{"formula": "clean monoclinic HfO₂(-111)", "case": "reaction ZrCp(NMe2)3 → Zr(C5H5)(NMe2)2* + NMe2* (dissociative adsorption), 1.31 nm² surface cell", "xc": "r2SCAN+rVV10", "remark": "a more strongly bound state lies off this path", "ΔE_ZPE of the intrinsic activation barrier (adsorbed state → TS) [eV]": -0.05, "ZPE(adsorbed state before reaction) − ZPE(separated reactants) [eV]": 0.07}
{"formula": "β-Si3N4(0001) with 6.0 NH2 and 6.0 NH per nm²", "case": "band of the free N-H stretch of hydrogen-bonded NH2 bonded to Hf and Si (one mode per cell) at the reacting site before the step N-HfCl2(NH2)* + NH3 → N-HfCl(NH2)2* + HCl (earlier: HfCl4 binds at N-H and loses Cl as HCl, then NH3 replaces the grafted group's Cl with NH2, releasing HCl), 1.5 nm² cell", "xc": "rev-vdW-DF2", "mean internuclear distance r of the bonds taking part in the stretch [Å]": 1.030}
{"formula": "parallel-aligned 2L GaS under interlayer sliding from AbbA-BccB to AbbA-CaaC stacking", "case": "biaxial strain ε = -2%, site order: bottom to top, uppercase = anion", "xc": "r2SCAN+rVV10", "remark": "not checked against measurements", "shear domain-wall energy per unit length in the FK model [eV/nm]": 0.695, "γ_DW (tensile, Frenkel-Kontorova) [eV/nm]": 1.164, "tensile soliton width (Frenkel-Kontorova model) [nm]": 7.94}
{"formula": "amorphous-phase InGaZnO₄", "case": "nearest metal to an H on metal at an O vacancy holding one H (charge -1; with two electrons trapped on metals)", "xc": "LAK ΔSCF on r2SCAN geometries", "remark": "not checked against measurements; a learned potential made the glass; some sites may ionize in a larger cell; some sites include a lasting rearrangement of the glass; most sites are probably less stable than at charge +1", "dispersion (1 s.d.) of zinc 2p core-level shifts among the 24 such sites occupied by zinc [eV]": 0.25}
{"formula": "aqueous cleavage of the Si-O bond of Si(OH)₃-OC(O)CH₃ (a cluster model of deposited SiO₂) by OH⁻", "case": "1 M etchant, 3 more waters treated explicitly, associative channel", "xc": "ωB97M-V/SMD//B3LYP-D4", "remark": "this method missed its lab check", "Gibbs free energy of association of the separated reactants into the reactant complex at 25 °C [kJ mol⁻¹]": -21.0, "ΔG(separated reactants → TS1) for Si-O formation with 2 H transfers at 25 °C [kJ mol⁻¹]": 30.0, "Gibbs energy of the addition intermediate at 25 °C measured from the isolated reactants [kJ mol⁻¹]": -29.9, "free energy of the second transition state (Si–O bond breaking) relative to the isolated reactants at 25 °C [kJ mol⁻¹]": -25.0, "G(product complex) − G(separated reactants) at 25 °C [kJ mol⁻¹]": -67.3}
{"formula": "Al₇GaN₈", "sg": "Cm, #8", "case": "Sr_{Al} defect, alloy with ordered site occupancy, 2a crystallographic site with 4 adjacent nitrogen atoms, 1.90 Å away on average", "xc": "hybrid DFT (HSE06)", "remark": "a lower state may be missing; the host's gap may be too narrow; not checked against measurements", "ε(+1/0) − E_v [eV]": 0.70, "E_c − ε(+1/0) [eV]": 4.53, "ε(0/-1) − E_v [eV]": 1.33, "E_c − ε(0/-1) [eV]": 3.90}
{"formula": "otherwise H-covered Ge(001)-2×1", "case": "reaction Br* + H* → HBr(g) (recombinative desorption) at neighbouring atoms of two dimers in one row (Ge-Br and Sn-H), 2.56 nm² cell", "xc": "transition-state theory on HSE06-D3(BJ)//r2SCAN+rVV10 with a ωB97M-V cluster correction", "remark": "r2SCAN+rVV10 missed its lab check on barriers; the products lie above the transition state; the saddle may be that of another motion", "log10 k (k in s⁻¹) at 300 °C": -2.1, "log10 k (k in s⁻¹) at 400 °C": 0.3, "log10 k (k in s⁻¹) at 500 °C": 2.1}
{"formula": "rutile titania", "case": "W_{Ti} defect, charge 0, spin 1, about Cs symmetry, nucleus: Ti with 6 O at 1.93 to 2.00 Å, 3.56 Å from the atom with the most spin", "xc": "DD-PBE0 on HSE06 geometries", "net spin within the atom's Voronoi cell [electrons]": 0.064}
{"formula": "gaseous MoCl5(NiPr2)", "case": "name: pentachloro(diisopropylamido)molybdenum", "xc": "binary-encounter-Bethe (BEB) theory on Hartree-Fock orbitals with an ωB97M-V threshold", "remark": "not checked against measurements; its ionization threshold is unsure; spin-contaminated", "total electron ionization cross section at 70 eV [Å²]": 35.3, "total electron ionization cross section at 100 eV [Å²]": 34.5, "total electron ionization cross section at 200 eV [Å²]": 27.4, "total electron ionization cross section at 500 eV [Å²]": 16.0, "total electron ionization cross section at 1000 eV [Å²]": 9.71}
{"formula": "CH₄* dissociation to CH₃* and H* on the Al/Co-terminated CoAl(110) surface at a preadsorbed Al(CH₃) coverage of 6.6 nm⁻²", "case": "surface cell area 0.91 nm²", "xc": "r2SCAN+rVV10//rev-vdW-DF2", "remark": "the same calculation in rev-vdW-DF2 missed its lab check on clean surfaces' barriers; the barrier may be too high, as the path starts above the reactants' lowest state; the slab's lower magnetic state isn't used", "activation energy from the adsorbed reactant [eV]": 1.09, "E_a,app (from the gas-phase reactant) [eV]": 0.99, "transition-state energy relative to that on the clean surface, both referenced to the gas phase [eV]": 0.60}
{"formula": "SiO₂ on biaxially strained Si₀.₅Ge₀.₅(001) (in-plane lattice constant of Si)", "case": "Si dangling bond (backed by two Si and one Ge, a model of the Pb1 centre) near the interface, 1.0 Å into the Si0.5Ge0.5 from interface 1, total charge -1, reaction: Si-H → H in one of that atom's back bonds", "xc": "hybrid DFT (HSE06)", "remark": "one path at one site in one model; the bonds that change differ from those named; this method missed its lab check", "energy of the final state relative to the neutral passivated site alone and an electron at the conduction edge of Si0.5Ge0.5 [eV]": 2.09}
{"formula": "oxygen vacancy (V_O) in the vicinity of the Al₂O₃/In₀.₅Ga₀.₅As(110) interface", "case": "1.8 Å into the amorphous Al2O3 from interface 2, the lower (110) face of In0.5Ga0.5As against Al2O3, at a site bonded to 3 Al, Fermi level at the VBM of In0.5Ga0.5As, against O2 molecules", "xc": "DFT (r2SCAN)", "remark": "one site in one model; not checked against measurements", "defect formation energy in charge state 0 [eV]": 6.73}
{"formula": "trimolybdenum silicide (Mo₃Si)", "sg": "Pm-3n, #223", "case": "interstitial Sb diffusion", "xc": "PBEsol on r2SCAN geometries", "remark": "not checked against measurements", "migration barrier in all three dimensions [eV]": 3.08, "dissolution energy of Sb at the rate-limiting saddle point (reference: bulk antimony) [eV]": 10.67, "ΔE (true interstitial − most stable form, on a host atom's site) [eV]": 1.92, "direct interstitial hopping barrier (no intermediate substitutional configuration) [eV]": 1.16}
{"formula": "magnesia (MgO)", "sg": "Fm-3m, #225", "case": "Ga_{Mg}-Na_{Mg} associate, charge -1, spin 1/2, about C2v symmetry, nucleus: Mg with 6 O at 2.05 to 2.11 Å, 4.24 Å from the atom with the most spin, mean of 2 alike", "xc": "r2SCAN on HSE06 geometries", "remark": "this charge is never the stable one; the isotropic part lacks core polarization", "A_iso(²⁵Mg) [MHz]": -7.23, "b(²⁵Mg) = (A∥ − a)/2 [MHz]": -0.33}
{"formula": "gaseous Co(CO)2(NCMe)", "case": "name: (acetonitrile)dicarbonylcobalt", "xc": "ωB97M-V//ωB97X-D3(BJ)", "remark": "not checked against measurements", "adiabatic electron affinity [eV]": 1.31}
{"formula": "CH₃OH* dissociation to CH₂OH* + H* on N(CH₃)₂/Mo(110) with 4.5 N(CH₃)₂ species/nm²", "case": "surface cell area 1.12 nm²", "xc": "r2SCAN+rVV10//rev-vdW-DF2", "remark": "not checked against measurements; the layer rearranges into a higher form than its reference, and a lower one may exist", "reaction energy for separately adsorbed reactants and products [eV]": -0.60}
{"formula": "O_i near the a-Al₂O₃/a-InGaZnO₄ interface", "case": "within amorphous Al₂O₃, 5.0 Å off interface 2, attached to 1 O in charge state q = +2, to 3 Al in charge state q = -2", "xc": "hybrid DFT (HSE06)", "remark": "one site in one model; shallow levels aren't counted; its depth differs with its charge", "preferred charge state for a Fermi level at the valence band top of amorphous InGaZnO₄ [e]": 2, "q(E_F = E_CBM), a-InGaZnO₄ [e]": -2}
{"formula": "α-Al2O3", "sg": "R-3c", "case": "Y on Al's site next to interstitial O, charge +1, spin 1/2, about C1 symmetry, nucleus: Al with 6 O at 1.79 to 2.09 Å, 2.71 Å from the atom with the most spin", "xc": "hybrid DFT (HSE06)", "²⁷Al nuclear quadrupole coupling constant (NQCC) [MHz]": 4.28, "asymmetry parameter η": 0.61, "net spin within the atom's Voronoi cell [electrons]": 0.001}
{"formula": "Ge(111) whose top-layer Ge atoms each carry one F", "case": "etch step Br2(g) → Br (on a further Ge) + Br (on a further Ge), with the surface's Ge-Ge and Ge-Ge parted, and Ge-F formed, and Ge-F parted (the first reaction of Br2 near the Ge-Ge back bond of (*Ge)GeF3; once the site has reacted with 2 F2), 1.25 nm² surface cell", "xc": "RPBE//r2SCAN+rVV10", "remark": "not checked against measurements; an adsorbed atom starts beneath the surface", "reactant adsorption energy before reaction (negative means binding) [eV]": 0.64, "reaction energy relative to the separated reactants [eV]": 0.23}
{"formula": "clean NiSi(010) slab (Miller indices referred to the Pnma cell with b shortest)", "case": "C atom (bonded to H, 2 C and Ru; one of 4 alike) of intact adsorbed Ru(EtCp)2, θ = 0.44 nm⁻²", "xc": "PBEsol ΔSCF on r2SCAN+rVV10 geometries", "remark": "not checked against measurements; the thin slab distorts; the surface is metastable, as it has a lower form; partly dissociated, with a bond stretched by over 18%", "core-level C 1s binding-energy shift (relative to C bonded to H, 2 C and Ru in gaseous Ru(EtCp)2, a mean over 4 such atoms, after adding the adsorbate-free surface's work function) [eV]": -0.44}
{"formula": "Al₂SiO₅/GaN(0001) stack", "case": "N atom (bonded to 1 Si at 1.70 Å and 3 Ga at 2.02 to 2.08 Å; bonded to the added Si; 1.5 Å into the GaN from the interface at the Ga face (0001) of GaN) at a Ga dangling bond (backed by three N) with Si in place of the Ga (charge +2; 1.4 Å into the GaN from the interface at the Ga face (0001) of GaN) in a stack", "xc": "r2SCAN ΔSCF on HSE06 geometries", "remark": "atoms' shifts narrowly missed their lab check; one small model of the interface", "N 1s binding energy shift referenced to the average in the interior of defect-free GaN [eV]": 1.73}
{"formula": "the reaction AlCl3* → AlCl2* + Cl* on Al-terminated RuAl(100) precovered with 13.0 F per nm²", "case": "1.07 nm² cell", "xc": "rev-vdW-DF2", "remark": "this method missed its lab check on clean surfaces' barriers; the barrier may be too high, as the path starts above the reactants' lowest state; the saddle has no imaginary mode on a rigid slab; the surface itself rearranges; the layer rearranges into a higher form than its reference, and a lower one may exist; any barrier to entering the layer is left out", "E_a,app (from the gas-phase reactant) [eV]": -1.11}
{"formula": "Cu diffusion along the Σ5 (001) twist GB in fcc Ir", "xc": "RPBE", "remark": "the same calculation in r2SCAN missed its lab check", "diffusion barrier of the Cu_IrV_Ir pair along [310] [eV]": 1.06, "diffusion barrier of the Cu_IrV_Ir pair along [-130] [eV]": 1.08, "Cu interstitial/interstitialcy migration energy, [310] direction [eV]": 1.10, "Cu interstitial/interstitialcy migration energy, [-130] direction [eV]": 1.10}
{"formula": "the aqueous oxidation of the Si-H bond of SiF3-H by H2O2 with NH3", "case": "3 further explicit waters, etchant at 1 mol/L, its parts already together, multistep oxidation", "xc": "ωB97M-V/C-PCM//B3LYP-D4", "remark": "this method missed its lab check", "ΔG of the first intermediate (adduct) vs. separated reactants at 25 °C [kJ mol⁻¹]": -14.0, "ΔG‡(TS2) with respect to the separated reactants for Si–O bond formation at 25 °C [kJ mol⁻¹]": -1.8, "second-intermediate free energy referenced to the free reactants (adduct, 25 °C) [kJ mol⁻¹]": -5.6, "G(product complex) − G(separated reactants) at 25 °C [kJ mol⁻¹]": -479.5}